crystal & system & method & remark & result \\
\hline
amorphous In-Zn-O with In:Zn = 5:1 & In atom (bonded to 5 O; 3.64 Å from the defect) at an O vacancy holding one H (charge +1; as H on metal; the missing O was bonded to 3 In; nearest metals In at 1.9 Å, In at 2.0 Å, In at 2.1 Å, In at 3.6 Å and In at 3.7 Å) & r2SCAN & such values missed their lab check, which had only other elements; a learned potential made the glass; the sign means little, as η is near 1 & QCC C_Q for In-115 84 MHz; quadrupolar asymmetry parameter η$_Q$ 0.90 \\
GaAs & As$_{Ga}$-Ga$_{As}$, charge 0, atom: Ga with 3 Ga at 2.38 to 2.39 Å and 1 As at 2.49 Å, part of the defect & PBEsol ΔSCF on r2SCAN geometries & such values missed their lab check, which had only other elements; one k-point can split like atoms by about 0.3 eV & Ga 2p core-level shift relative to the perfect crystal -0.97 eV \\